First-principles data

Task: estimate the r2SCAN meta-GGA result for Al2AsP in P-4m2.
Answer: highest polar longitudinal frequency 462 cm-1